Simulation summary

## Si(111), with one Cl on each top Si atom, Si atom (in SiH3; bonded to 3 H, and to Si of the surface) of reacted Si2H6 (split into SiH3 (on Si) and ClH3Si (with Cl from the slab, with no bond to the surface)), coverage 0.87 per nm²
PBEsol ΔSCF on r2SCAN+rVV10 geometries results
remark: not checked against measurements; other products may be lower
Si 2p3/2 binding energy shift relative to Si bonded to 3 H and Si in gas-phase Si$_2$H$_6$: -1.48 eV

## wurtzite GaN (P6$_3$mc), $\mathrm{Mn_{Ga}}$–$\mathrm{P_{N}}$, charge +1, spin 3/2, about Cs symmetry, nucleus: Ga with 3 N at 1.92 to 1.93 Å and 1 P at 2.25 Å, 3.72 Å from the atom with the most spin, mean of 2 alike
HSE results
nuclear quadrupole coupling constant (NQCC) of gallium-69: 12.3 MHz
quadrupole asymmetry parameter: 0.48
site spin magnetisation (Voronoi-cell integration): 0.006 electrons
atomic s spin population ρ$_s$ (PAW sphere): 0.002 electrons
spin-up minus spin-down p occupation in the atom's PAW sphere: 0.006 electrons
d-projected spin magnetization within the atom's PAW sphere: -0.001 electrons

## Si vacancy near the relaxed Si$_{0.5}$Ge$_{0.5}$(001)/SiO$_2$ interface, 8.9 Å into the Si0.5Ge0.5 from interface 2, at a site bonded to 2 Ge + 2 Si
r²SCAN results
remark: one site in one model; not converged with the cell's size; the same calculation in HSE06 missed its lab check
effective correlation energy U_eff at charge state 0: 0.30 eV
effective correlation energy U_eff at charge state -1: 0.26 eV

## amorphous InGaO_x (In/Ga = 1/2), O atom (bonded to 3 Ga at 1.87 to 1.90 Å), defect-free, quenched sample 6
HSE06 on r2SCAN geometries results
remark: such values missed their lab check; a learned potential made the glass
¹⁷O C_Q: 7.08 MHz

## hexagonal La$_2$O$_3$ (P$\bar{3}$m1), $\mathrm{Zn_{La}}$ defect, charge -2, spin 1/2, about Cs symmetry, nucleus: La with 7 O at 2.39 to 2.73 Å, 5.54 Å from the atom with the most spin
HSE results
remark: this charge is never the stable one; the isotropic part lacks core polarization
isotropic part of the ¹³⁹La hyperfine tensor: 26.5 MHz
anisotropic HF constant b of ¹³⁹La (defined by A∥ = a + 2b): 0.92 MHz

## ZB GaAs, $\mathrm{S_{As}}$–$\mathrm{H_{i}}$, charge +1, spin 1/2, about C3v symmetry, nucleus: Ga with 4 As at 2.44 to 2.45 Å, 6.78 Å from the atom with the most spin, mean of 3 alike
HSE results
remark: this charge is never the stable one; the isotropic part lacks core polarization
isotropic hyperfine parameter a(⁶⁹Ga): 41.7 MHz
axial hyperfine coupling constant b of ⁶⁹Ga (with A∥ = a + 2b): 3.82 MHz

## diamond(111) that is otherwise H-covered, reaction F* + H* → HF(g) (recombinative desorption) at two neighbouring top atoms (C-F and C-H), 0.88 nm² cell
HSE06-D3(BJ)//r2SCAN+rVV10 results
remark: not checked against measurements; a structure isn't fully relaxed
reaction energy to the separated products: 3.56 eV

## CF$_3$/m-HfO$_2$($\bar{1}$11) (clean surface), coverage 0.76 per nm², intact
RPBE-D3//r2SCAN+rVV10 results
remark: not checked against measurements
adsorption energy (negative if bound): -0.81 eV

## Zn4SeS3 (P-43m), Ge on S's site, an ordered alloy
r²SCAN results
d$_{min}$(Ge–S), q = +4: 2.50 Å
displacement of Ge from the lattice site in charge state +4: 1.64 Å
d$_{min}$(Ge–Zn), q = -2: 2.29 Å
displacement of Ge from the lattice site in charge state -2: 0.01 Å

## gaseous AsBr3, name: arsenic tribromide
G0W0@ωB97X-D3(BJ)//ωB97X-D3(BJ) results
binding energy of the occupied level numbered 1 from the HOMO, degenerate sets counted once: 10.1 eV
binding energy of the occupied level numbered 2 from the HOMO, degenerate sets counted once: 10.7 eV
binding energy of the occupied level numbered 3 from the HOMO, degenerate sets counted once: 11.6 eV
binding energy of the occupied level numbered 4 from the HOMO, degenerate sets counted once: 12.9 eV
binding energy of the occupied level numbered 5 from the HOMO, degenerate sets counted once: 13.7 eV
binding energy of the occupied level numbered 6 from the HOMO, degenerate sets counted once: 19.4 eV

## individual Ir atom on the (100) surface of Au
r2SCAN+rVV10 results
remark: this method missed its lab check on metal adatoms; the adatom is metastable, as it's lower once it enters or rearranges the surface; functionals disagree on its spin
adsorption energy relative to the free atom (negative = bound): -4.563 eV

## gaseous Zr(NMe2)2, name: bis(dimethylamido)zirconium
binary-encounter-Bethe (BEB) theory on G0W0 levels//ωB97X-D3(BJ) results
remark: not checked against measurements; a ground state's spin is unsure; spin-contaminated
Maxwellian electron-impact ionization rate coefficient at T$_e$ = 2 eV: 4e-15 m³/s
Maxwellian electron-impact ionization rate coefficient at T$_e$ = 3 eV: 1.6e-14 m³/s
Maxwellian electron-impact ionization rate coefficient at T$_e$ = 5 eV: 6e-14 m³/s
Maxwellian electron-impact ionization rate coefficient at T$_e$ = 10 eV: 2.2e-13 m³/s

## the reaction Ru(CH2CHCHCH2)(PhEt)* + O* → Ru(PhEt)* + CH2CHCHCH2O* on Ru(0001) precovered with 5.0 O per nm², 1.59 nm² cell, PhEt: ethylbenzene
rev-vdW-DF2 results
remark: this method missed its lab check on clean surfaces' barriers; a pose with a barely broken bond is lower; an adsorbed state may be short-lived; the barrier may be far too high, as the path may not begin at the reactant's lowest pose; only an estimate, as no saddle converged
activation barrier from reactants adsorbed at infinite separation: 1.99 eV

## Ga$_2$O$_3$ with an amorphous structure, O atom (bonded to 3 Ga at 1.78 to 2.00 Å), defect-free, quenched sample 8
r²SCAN results
remark: such values missed their lab check; a learned potential made the glass; the sign means little, as η is near 1
¹⁷O C_Q: 4.93 MHz
η (EFG): 0.93

## cleavage of Al-O in Al(OH)$_2$(H$_2$O)-OAl(OH)$_2$(H$_2$O) by HOOC-COOH in water, Al(OH)$_2$(H$_2$O)-OAl(OH)$_2$(H$_2$O) being a cluster model of Al$_2$O$_3$, 3 further explicit waters, etchant at 1 mol/L, a path on which the metal first binds the new group
ωB97M-V/SMD//B3LYP-D4 results
remark: this method missed its lab check; includes the metal's uptake of water; the metal may hold too few waters; forms with a further bridge, which can be much lower, were left out
reactant-complex free energy at 25 °C, referenced to the free reactants: -50.5 kJ/mol
first transition-state free energy referenced to the reactants at infinite separation (aluminum–oxygen bond formation, 25 °C): -16.6 kJ/mol
ΔG(INT1) at 25 °C relative to separated reactants (scissile bond intact, incoming non-water ligand coordinated to the metal): -60.6 kJ/mol
Gibbs free energy of TS2 (Al–O bond formation) relative to the separated reactants at 25 °C: -39.4 kJ/mol

## H-terminated Ge(100)-(2×1) (one H per dimer atom), etch step (*Ge)2(*GeH)GeBr + HCl(g) → (*Ge)2GeBrCl + *GeH2 (HCl breaking the Ge-Ge dimer bond), 1.28 nm² cell
r2SCAN+rVV10 results
remark: not checked against measurements
adsorption energy E$_{ads}$ before reaction (negative = exothermic): -0.26 eV
product energy relative to the separated reactants: 0.07 eV
reaction energy from separated reactants to product at the most favorable site found: -0.37 eV

## layered hexagonal (held flat) AlN with In on 8.33% of the cation sites and Y on 8.33% of the cation sites, stress-free, one quasi-random Al40In4Y4N48 cell
r2SCAN+rVV10 results
Bader charge of Al (average): 2.51 e
Bader charge of In (average): 1.64 e
Bader charge of Y (average): 1.96 e
Bader charge of N (average): -2.39 e

## V_O–Cl complex near the Si(001)/HfSiO$_4$ interface, 0.4 Å into the amorphous HfSiO4 from interface 1, the upper (001) face of Si against HfSiO4
HISS results
remark: one site in one model; not checked against measurements
defect passivation energy with chemical potentials set by Cl$_2$ molecules (Fermi energy at Si midgap, negative if exothermic): -1.43 eV
ΔE$_{pass}$ (from HCl, 1/2 H$_2$ released, E$_F$ at Si midgap, negative if exothermic): -0.41 eV

## SiO2 on the polar faces of GaN, Si atom (bonded to 4 O at 1.61 to 1.63 Å; 2.9 Å from the defect's centre; 5.3 Å into the amorphous SiO2 from the interface at the N face (000-1) of GaN) at an O vacancy (charge +2; 2.7 Å into the amorphous SiO2 from the interface at the N face (000-1) of GaN) in a stack
HSE06 ΔSCF results
remark: atoms' shifts narrowly missed their lab check; one small model of the interface; the frozen core made Si's shifts 12% too large in test molecules
Si 2p XPS peak shift toward higher binding energy from the average position inside the amorphous SiO$_2$ before the defect is introduced: 0.62 eV

## Pd$_2$Si (P$\bar{6}$2m), $\mathrm{Nb_{Si}}$ defect, the lowest of the inequivalent sites
RPBE on r2SCAN geometries results
remark: not checked against measurements
solution energy of Nb relative to bulk Nb and bulk Si: 1.88 eV

## cyclo[CH(O)CHCHCHCHCH](ad) → C$_6$H$_6$(ad) + O(ad) on rhodium (100)
rev-vdW-DF2 results
remark: not checked against measurements
reaction energy for separately adsorbed reactants and products: -1.17 eV

## the reaction IrCp(CO)2* + O* → Ir(CO)2* + cyclo[CH(O)CHCHCHCH]* on Ir(111) precovered with 7.4 O per nm², 1.61 nm² cell
harmonic transition-state theory on optB88-vdW//rev-vdW-DF2 results
remark: the same calculation in rev-vdW-DF2 missed its lab check on clean surfaces' barriers; the barrier may be far too high, as the path may not begin at the reactant's lowest pose; the barrier may be too low, as DFT didn't follow the whole path; a lower path may have been missed; DFT didn't follow the whole path; may be too fast, as any rise to the separated fragments isn't counted
log10 of the forward rate constant in site⁻¹ s⁻¹ at 200 °C and unit coverages: -13.5
log10 of the forward rate constant in site⁻¹ s⁻¹ at 300 °C and unit coverages: -8.8
log10 of the forward rate constant in site⁻¹ s⁻¹ at 400 °C and unit coverages: -5.6

## zincblende Si$_{0.5}$Ge$_{0.5}$ (F$\bar{4}$3m), $\mathrm{P_{Ge}}$–$\mathrm{O_{i}}$, an ordered alloy, charge 0, spin 1/2, about Cs symmetry, nucleus: Si with 1 P at 2.32 Å and 3 Ge at 2.37 to 2.41 Å, 2.32 Å from the atom with the most spin, mean of 2 alike
PBEsol on HSE06 geometries results
remark: this charge is never the stable one; probably depends on the cell's size; sensitive to the k-mesh; the isotropic part lacks core polarization
²⁹Si a$_{iso}$: -37.7 MHz
silicon-29 dipolar hyperfine coupling constant (A∥ − A$_{iso}$)/2: -4.05 MHz

## (110)-oriented CaTiO$_3$/CaHfO$_3$ perovskite superlattice, 1 and 1 cation planes in turn, stress-free, space group P21/c, pseudocubic axes a ≤ b, single domain at 0 K and fixed strain
DFT-LDA results
remark: the same calculation in r2SCAN+rVV10 missed its lab check; r2SCAN+rVV10 overestimates undoped CaTiO3's permittivity
average static dielectric constant: 31.1
cross-plane static dielectric constant κ: 32.7
static dielectric constant along a: 32.7
total (electronic + ionic) dielectric constant along b: 34.2
static dielectric constant along c: 26.5